Simulation summary

Q: What does PBEsol give for hcp-Ru STGB (11-24)[1-100] with N solute (solute concentration at the boundary of 1 atom/0.65 nm²) (remark: the same calculation in r2SCAN missed its lab check)?
A: The minimum segregation energy over all sites, relative to an interstitial site in bulk Ru (negative if bound) is -1.83 eV.